DFT results

Mg₃CuZn₂CdSi₂ (Amm2, #38)
functional: r²SCAN
density: 4.689 g/cc
average nearest-neighbour interatomic distance: 2.599 Å
lattice constant a: 4.064 Å
lattice constant b: 11.18 Å
length of lattice vector c: 6.792 Å
average nearest-neighbor distance at the 15-coordinate Mg site: 3.104 Å

GeHfO₃ (P4mm, #99)
functional: HSE
density: 7.325 g/cc
length of lattice vector c: 4.210 Å

BaAl₂SnO₆ (P4/mmm, #123)
functional: r²SCAN
density: 6.322 g/cc
average nearest-neighbour interatomic distance: 2.005 Å
lattice constant a: 3.801 Å
length of lattice vector c: 7.379 Å
average nearest-neighbor distance at the 12-coordinate Sn site: 2.552 Å

Pt2Ni3AgAl6 (Amm2)
functional: r²SCAN
density: 8.681 g/cc
average nearest-neighbour interatomic distance: 2.537 Å
lattice constant a: 2.925 Å
lattice constant b: 6.130 Å
length of lattice vector c: 17.84 Å
average nearest-neighbor distance at the 14-coordinate Ag site: 2.811 Å

LaIrBiO₆ (P3̄1c, #163)
functional: r²SCAN
density: 7.944 g/cc
average nearest-neighbour interatomic distance: 2.053 Å
lattice constant a: 5.530 Å
length of lattice vector c: 10.04 Å
average nearest-neighbor distance at the 6-coordinate Bi site: 2.202 Å

CaSbO₃ (R3̄, #148)
functional: r2SCAN+D3(BJ)
density: 5.013 g/cc
average nearest-neighbour interatomic distance: 2.143 Å
lattice constant a: 5.748 Å
length of lattice vector c: 14.58 Å
mean first-shell distance ⟨R⟩ for the O site: 2.099 Å

ScMn3Cu12 (P4/mmm)
functional: GGA-PBEsol
remark: not the ground state
density: 8.066 g/cc
average nearest-neighbour interatomic distance: 2.572 Å
lattice constant a: 3.688 Å
length of lattice vector c: 14.72 Å
average nearest-neighbor distance at the 12-coordinate Cu site: 2.606 Å

ZrFeRh₄ (F4̄3m, #216)
functional: r²SCAN
density: 9.925 g/cc
average nearest-neighbour interatomic distance: 2.686 Å
lattice constant a: 7.204 Å
average nearest-neighbor distance at the 6-coordinate Rh site: 2.547 Å

HfZrAl₂N₄ (R3m, #160)
functional: r²SCAN
density: 7.759 g/cc
average nearest-neighbour interatomic distance: 2.110 Å
lattice constant a: 3.043 Å
length of lattice vector c: 30.40 Å
average nearest-neighbor distance at the 6-coordinate Al site: 2.093 Å

CePtIn₂ (Cmcm, #63)
functional: GGA-PBEsol
density: 10.68 g/cc
average nearest-neighbour interatomic distance: 2.830 Å
lattice constant a: 4.577 Å
lattice constant b: 10.50 Å
length of lattice vector c: 7.310 Å
average nearest-neighbor distance at the 9-coordinate Pt site: 2.913 Å

Y₂IrCu₃ (R3̄m, #166)
functional: r²SCAN
density: 9.227 g/cc
average nearest-neighbour interatomic distance: 2.731 Å
lattice constant a: 5.132 Å
length of lattice vector c: 13.27 Å
average nearest-neighbor distance at the 6-coordinate Cu site: 2.598 Å

bcc iron (Im3̄m, #229)
functional: r²SCAN
density: 7.916 g/cc
average nearest-neighbour interatomic distance: 2.478 Å
lattice constant a: 2.861 Å
average nearest-neighbor distance at the 8-coordinate Fe site: 2.478 Å
lab value: density = 7.86 g/cm³ (α (bcc)), a = 2.87 Å (298 K)

RbLi₂YCl₆ (R3̄, #148)
functional: GGA-PBEsol
density: 2.349 g/cc
average nearest-neighbour interatomic distance: 2.612 Å
lattice constant a: 6.483 Å
length of lattice vector c: 23.36 Å
average nearest-neighbor distance at the 6-coordinate Y site: 2.617 Å

La₂FeIr₄Pb₃ (P4̄m2, #115)
functional: GGA-PBEsol
density: 13.32 g/cc
average nearest-neighbour interatomic distance: 2.780 Å
lattice constant a: 4.333 Å
length of lattice vector c: 11.44 Å
mean first-shell distance ⟨R⟩ for the Pb site: 2.658 Å

Hg3Zn2S5 (R3m)
functional: r²SCAN
density: 6.347 g/cc
average nearest-neighbour interatomic distance: 2.430 Å
lattice constant a: 4.015 Å
length of lattice vector c: 50.20 Å
average nearest-neighbor distance at the 4-coordinate S site: 2.481 Å

ScPtAgAl (F-43m)
functional: r²SCAN
density: 9.331 g/cc
average nearest-neighbour interatomic distance: 2.788 Å
lattice constant a: 6.438 Å
average nearest-neighbor distance at the 8-coordinate Ag site: 2.788 Å

Ag₂TlNbO₄ (I4̄2m, #121)
functional: HSE
density: 6.891 g/cc
average nearest-neighbour interatomic distance: 2.098 Å
lattice constant a: 5.859 Å
length of lattice vector c: 8.100 Å
average nearest-neighbor distance at the 4-coordinate Ag site: 2.352 Å

RbTlAg₂Te₂ (P3̄m1, #164)
functional: HSE
density: 6.400 g/cc
average nearest-neighbour interatomic distance: 3.075 Å
lattice constant a: 4.809 Å
length of lattice vector c: 9.856 Å
average nearest-neighbor distance at the 12-coordinate Tl site: 3.582 Å

U₂NBiSe₂ (P4̄m2, #115)
functional: GGA-PBEsol
density: 11.44 g/cc
average nearest-neighbour interatomic distance: 2.779 Å
lattice constant a: 3.854 Å
length of lattice vector c: 8.378 Å
average nearest-neighbor distance at the 4-coordinate Se site: 2.806 Å

Pb₂CdSnTe₄ (R3̄m, #166)
functional: r²SCAN
density: 7.396 g/cc
average nearest-neighbour interatomic distance: 3.159 Å
lattice constant a: 4.511 Å
length of lattice vector c: 44.17 Å
average nearest-neighbor distance at the 6-coordinate Te site: 3.191 Å

NbIrNiAl (P4₂/mmc, #131)
functional: r²SCAN
density: 10.77 g/cc
average nearest-neighbour interatomic distance: 2.655 Å
lattice constant a: 4.492 Å
length of lattice vector c: 5.666 Å
average nearest-neighbor distance at the 14-coordinate Ni site: 2.829 Å

KH₂PO₃Te (Cm, #8)
functional: r²SCAN
density: 3.118 g/cc
average nearest-neighbour interatomic distance: 1.555 Å
lattice constant a: 6.696 Å
lattice constant b: 6.447 Å
length of lattice vector c: 6.438 Å
β (conventional cell): 108.3 deg

fcc tantalum
functional: r²SCAN
density: 16.08 g/cc
average nearest-neighbour interatomic distance: 2.978 Å
lattice constant a: 4.212 Å
average nearest-neighbor distance at the 12-coordinate Ta site: 2.978 Å
lab value: Ta (bcc, Im-3m): density = 16654 kg/m³ (293 K)

GeHBr₃ (P6₃, #173)
functional: r2SCAN+D3(BJ)
density: 3.448 g/cc
average nearest-neighbour interatomic distance: 1.979 Å
lattice constant a: 7.163 Å
length of lattice vector c: 6.792 Å
mean first-shell distance ⟨R⟩ for the Ge site: 1.511 Å